DFT results

compound & symmetry & case & functional & remark & result & experiment \\
\hline
ZrTi$_{3}$Fe$_{4}$Sb$_{4}$ & P$\bar{4}$3m & - & r2SCAN & - & bulk modulus 104 GPa & - \\
Fm$\bar{3}$m NaCl(100)/P$\bar{4}$m2 AlGaAs$_{2}$(001) [zincblende (100)] & - & - & r2SCAN+rVV10 & - & work of separation 0.407 J/m²; shortest distance across 2.93 Å; interface dipole -1.11 eV & - \\
F-43m AlP(110) on C2/m Al2O3(100) & - & - & r2SCAN+rVV10 & - & work of separation 0.524 J/m²; shortest distance across 1.89 Å; interface dipole 1.04 eV & - \\
Fm$\bar{3}$m TiC(100)/Fd$\bar{3}$m NdMg$_{2}$(111), lattice match 2 & - & - & r2SCAN+rVV10 & - & work of separation 2.25 J/m²; shortest distance across 2.25 Å; contact potential 1.38 eV & - \\
Ba$_{7}$SrPb$_{4}$Ti$_{4}$O$_{24}$ & P$\bar{4}$3m & - & r2SCAN & - & shear modulus 88 GPa; Young's modulus 221 GPa & - \\
P6$_{3}$/mmc RhTe(10$\bar{1}$0)/Fm$\bar{3}$m SrS(100) & - & - & r2SCAN+rVV10 & - & shortest distance across 3.23 Å; interface dipole 0.719 eV & - \\
P4/nmm LaOCl(001) on Pnma Sb2Se3(100), fit 2 & - & - & r2SCAN+rVV10 & - & work of separation 0.176 J/m²; shortest distance across 3.23 Å; interface dipole 0.167 eV & - \\
Zn$_{2}$GaTaN$_{4}$ & Pmn2$_{1}$ & - & r2SCAN & - & electronic permittivity by r2SCAN 5.99 & - \\
Fm$\bar{3}$m SrCl$_{2}$(111)/Pnma MgB$_{4}$(100) & - & - & r2SCAN+rVV10 & - & work of separation 0.400 J/m²; shortest distance across 2.55 Å; interface dipole 0.100 eV & - \\
Fd$\bar{3}$m TiW(100) [bcc (100)]/Fm$\bar{3}$m TaC(100) & - & - & r2SCAN+rVV10 & - & work of separation 5.15 J/m²; shortest distance across 2.05 Å; contact potential 0.294 eV & - \\
Fm$\bar{3}$m NaI(100) on I23 Bi$_{12}$GeO$_{20}$(100) & - & - & r2SCAN+rVV10 with HSE06 band edges & - & valence offset (film less substrate) 1.02 eV; conduction offset (film less substrate) 2.12 eV & - \\
Fm$\bar{3}$m NaBr(100) on F$\bar{4}$3m GaAs(110) & - & - & r2SCAN+rVV10 with HSE06 band edges & - & valence offset (film less substrate) -2.29 eV; conduction offset (film less substrate) 1.74 eV & - \\
InAs(100) covered by Re & - & - & r2SCAN with HSE06 band edges & this method failed a lab check: a barrier's change between two contacts on one III–V crystal; this method failed a lab check: a barrier's change between two nitrides or other such compounds on Si or Ge & electron barrier -0.322 eV; hole barrier 0.571 eV & - \\
BP(001) covered by Cu & - & - & r2SCAN with HSE06 band edges & this method failed a lab check: a barrier's change between two contacts on one III–V crystal; this method failed a lab check: a barrier's change between two nitrides or other such compounds on Si or Ge & electron barrier 1.17 eV; hole barrier 0.780 eV & - \\
I4/mcm Co$_{2}$B(101)/I4/mcm CuAl$_{2}$(101) & - & - & r2SCAN+rVV10 & - & work of separation 3.85 J/m²; shortest distance across 2.15 Å; contact potential -0.0927 eV & - \\
Im-3m Fe(111) on F-43m BeS(111)A, fit 3 & - & - & r2SCAN+rVV10 & - & shortest distance across 2.21 Å; interface dipole 0.197 eV & - \\
Ti$_{2}$FeSb$_{2}$ & P$\bar{6}$m2 & - & r2SCAN & - & energy of formation -0.39 eV per atom & - \\
I$\bar{4}$2d CuInS$_{2}$(110) on P$\bar{4}$m2 AlInP$_{2}$(100) [zincblende (110)] & - & - & r2SCAN+rVV10 with HSE06 band edges & - & valence offset (film less substrate) -0.00255 eV; conduction offset (film less substrate) -1.00 eV & - \\
Fm$\bar{3}$m TiN(100)/P6$_{3}$/mmc Ta$_{4}$AlC$_{3}$(0001) & - & - & r2SCAN+rVV10 & - & work of separation 2.78 J/m²; shortest distance across 2.25 Å; contact potential -1.99 eV & - \\
Pnma NiGe(001) on Fm-3m Cu(100) & - & - & r2SCAN+rVV10 & - & work of separation 2.70 J/m²; shortest distance across 2.30 Å; contact potential -0.221 eV & - \\
I4$_{1}$/a CaWO$_{4}$(112)/P6$_{3}$mc CdS(11$\bar{2}$0) & - & - & r2SCAN+rVV10 & - & work of separation 0.661 J/m²; shortest distance across 2.28 Å; interface dipole 0.0206 eV & - \\
SiO2 & I-42d & - & G₀W₀@r2SCAN & - & calculated least direct gap by G0W0 with spin-orbit coupling 9.80 eV; calculated excess of the least direct gap over the band gap by G0W0 with spin-orbit coupling 0.00 eV & - \\
Fm$\bar{3}$m BaO(100) contacted by I4/mcm Mo$_{2}$B(001) & - & - & r2SCAN+rVV10 with HSE06 band edges & this method failed a lab check: a barrier's change between two metals on one substrate & electron barrier 1.07 eV; hole barrier 2.16 eV & - \\
P2$_{1}$/m MoTe$_{2}$(001)/R$\bar{3}$m BaTiF$_{6}$(11$\bar{2}$0) & - & - & r2SCAN+rVV10 & this method failed a lab check: work of separation & work of separation 0.205 J/m² & - \\
P63mc InN(11-20) on P-4m2 InGaAs2(001) [zincblende (100)] & - & - & r2SCAN+rVV10 with HSE06 band edges & - & valence offset (film less substrate) -0.823 eV; conduction offset (film less substrate) -0.697 eV & - \\
Pmc2$_{1}$ AlGaN$_{2}$(100) [wurtzite (11-20)] contacted by Pm$\bar{3}$m SrHg(110) & - & - & r2SCAN+rVV10 with HSE06 band edges & this method failed a lab check: a barrier's change between two metals on one substrate & electron barrier 1.66 eV; hole barrier 2.72 eV & - \\
I41/amd SrCu2O2(100) on R-3 MnTiO3(01-12) & - & - & r2SCAN+rVV10 with HSE06 band edges & - & valence offset (film less substrate) 0.125 eV; conduction offset (film less substrate) -0.137 eV & - \\
Fm$\bar{3}$m Ca(111)/P6$_{3}$/mmc Hf$_{2}$S(10$\bar{1}$0) & - & - & r2SCAN+rVV10 & - & work of separation 1.70 J/m²; shortest distance across 2.74 Å; contact potential -1.10 eV & - \\
GaAs/In$_{0.5}$Al$_{0.5}$P interface, coherently strained to (001)-oriented GaAs & - & - & HSE06 + spin-orbit coupling & - & electron barrier from the first layer into the second 0.136 eV; hole barrier from the first layer into the second 0.759 eV; calculated first layer's gap 1.30 eV; calculated second layer's gap 2.20 eV & the interface of GaAs with In0.5Al0.5P: conduction band offset = 0.31 eV (In0.5Al0.5P's edge is the higher), valence band offset = 0.62 eV (GaAs's edge is the higher) \\
monolayer PbI2 on ZrC(100) & - & - & r2SCAN+rVV10 with HSE06 band edges & this method failed a lab check: a barrier's change between two contacts, against spectra & hole barrier 2.92 eV & - \\
palmierite-type Ba$_{3}$Nb$_{2}$O$_{8}$ & R$\bar{3}$m & (11$\bar{2}$3) face & r2SCAN & - & surface energy 0.66 J/m² & - \\
NiGe on Ga2AsSb(001) & - & - & r2SCAN with HSE06 band edges & this method failed a lab check: a barrier's change between two contacts on one III–V crystal; this method failed a lab check: a barrier's change between two nitrides or other such compounds on Si or Ge & electron barrier 0.142 eV; hole barrier 0.270 eV & - \\